Computed values

Crystal  Symmetry  Case  Method  Surface energy [J/m²]
C40 VSi2  -  (21-31) surface  PBEsol  2.4
CaSb2S4  C2/m  (101) surface  r²SCAN+rVV10  0.3